First-principles data

| formula | space group | case | functional | remark | result |
|---|---|---|---|---|---|
| Cu3Al4 | R3m, No. 160 | - | DFT-PBEsol | - | bulk modulus 111 GPa |
| BeAl2SiN4 | I-42m, No. 121 | Ga on the Al site, sublattice concentration 1/16 | MACE-MPA-0 (machine-learned potential) | - | substitution energy 1.85 eV |
| Fe5PtPdNi3 | P4mm, No. 99 | - | PBEsol+SOC | - | magnetic moment 1.61 μB/atom |
| PtNiAgAl3 | P3m1 | (11-20) surface, 8.6 Å film | PET-OMat-S (machine-learned potential) | - | surface energy 1.21 J/m2 |
| ordered In0.5Ga0.5Sb | Pmc21, No. 26 | (110) facet, 11.6 Å thick | DFT-HSE06 | doubtful: it includes the strain energy of another functional's geometry | surface energy 0.38 J/m2 |
| Ge2O3 | R-3, No. 148 | - | MVS | - | onset of strong absorption (10 per μm) 4.145 eV; reflectance at 589 nm 11.90 %; refractive index at 589 nm 2.053; extinction coefficient at 589 nm 0.000; refractive index at 193 nm 1.890; extinction coefficient at 193 nm 0.715 |
| FeCo4Pd4Pt | Pmm2, No. 25 | - | PET-OMat-S (machine-learned potential) | - | volume 13.4 Å³/atom |
| CsKCdSn | Amm2, No. 38 | neutral Sn-site vacancy (site 1 of 2), 32-atom host supercell, chemical potentials taken from the elemental phases | r2SCAN+D3(BJ) | doubtful | formation energy 1.60 eV |
| PtPdAgGa | P4mm, No. 99 | neutral antisite Pt on the Pd sublattice, 32 atoms per supercell | DFT-PBEsol | - | density of states within about 0.4 eV of the Fermi level 0.260 states/eV per atom |
| cubic calcium metasilicate perovskite | Pm-3m, No. 221 | Sr on the Ca site, 7.14% Sr-doped | DFT-HSE06 | - | lattice constant a 3.573 Å; mean distance from the doped site to its 12 nearest neighbours 2.555 Å; change in volume per atom 0.506 % |
| Au2Cu | P-62m, No. 189 | - | DFT-r2SCAN | - | lattice constant a 7.488 Å; lattice constant c 2.897 Å; density 16.20 g/cm³; mean distance to the nearest neighbour 2.687 Å; shortest distance between two atoms 2.640 Å |
| TaS5 | P21/m, No. 11 | - | mBEEF | - | density of states within about 0.4 eV of the Fermi level 0.257 states/eV per atom |
| CuSn2SeS3 | R-3m | neutral S vacancy, 28-atom cell | DFT-PBEsol | - | density of states within about 0.4 eV of the Fermi level 0.292 states/eV per atom |
| CsMnInCl6 | P312, No. 149 | (11-20) facet, 6.5 Å thick | r2SCAN+rVV10 | doubtful: it includes the strain energy of another functional's geometry | surface energy 0.21 J/m2 |
| YH2Cl | P6/mmm, No. 191 | (11-20) facet, 3.8 Å thick | DFT-PBEsol | - | surface energy 0.48 J/m2 |
| B2 ScPt | Pm-3m | (110) surface, 6.9 Å film | DFT-r2SCAN | - | work function 3.73 eV |
| Y3Sc2 | R-3m, No. 166 | - | DFT-HSE06 | - | density of states within about 0.2 eV of the Fermi level 1.264 states/eV per atom |
| Ga2Al6N6AsP | Cm, No. 8 | - | WC | - | calculated band gap 0.00 eV |
| WSTe | - | neutral W-site vacancy (12-fold site) in a sheet, 36 atoms per supercell | DFT-r2SCAN | - | electron affinity 4.66 eV |
| Co4Pt6Ni2CuAu3 | P1 | - | EAM (force field) | - | volume 13.4 Å³/atom |
| Cd4HgS2Te3 | Cm, No. 8 | - | DFT-r2SCAN | - | volume 31.1 Å³/atom |
| In5AlAs2Sb4 | P1, No. 1 | neutral Sb-site vacancy (site 4 of 4), 36 atoms per supercell | DFT-r2SCAN | - | mean outward shift of the defect site's first shell of neighbours -0.217 Å; largest shift of a host atom 1.129 Å |
| GeSiC3 | Cm, No. 8 | neutral C-site vacancy (site 3 of 6), 30 atoms per supercell | DFT-PBEsol | - | density of states within about 0.4 eV of the Fermi level 0.150 states/eV per atom |
| MnAl2Ge | - | thin film exposing the (001) face, ~8 Å thick, indexed on the ordered crystal's axes | DFT (LDA) | - | calculated band gap 0.00 eV |
| KNaPuCl6 | Cm, No. 8 | - | DFT-HSE06 | - | largest spin moment on one atom 4.245 μB |
| Ni2AuIn2 | P4/mbm, No. 127 | Pb on the In site, sublattice concentration 1/12 | DFT-r2SCAN | - | lattice constant a 6.918 Å; lattice constant c 3.373 Å; mean distance from the doped site to its 6 nearest neighbours 2.648 Å; change in volume per atom 0.840 % |
| InMnF3 | Ama2, No. 40 | (010) facet, 13.5 Å thick | HISS | not the ground state | calculated band gap 3.78 eV |
| Cd2Si | Fm-3m, No. 225 | - | DFT-r2SCAN | - | volume 22.1 Å³/atom |
| HfSnS2Te2 | P3m1, No. 156 | neutral S-site vacancy (site 1 of 4), 36 atoms per supercell | r2SCAN+D3(BJ) | - | mean outward shift of the defect site's first shell of neighbours 0.412 Å; largest shift of a host atom 0.427 Å |
| YAuBi2 | P4/mmm, No. 123 | In on the Bi site, sublattice concentration 1/16 | optB88-vdW | - | density of states within about 0.4 eV of the Fermi level 0.456 states/eV per atom |
| Ga5AlAs3Sb3 | Cm, No. 8 | neutral F interstitial, 36-atom host supercell, chemical potentials taken from the elemental phases | DFT-PBEsol | - | formation energy -2.75 eV |
| HgGa2Po4 | I-42m, No. 121 | - | DFT-r2SCAN | - | volume 35.2 Å³/atom |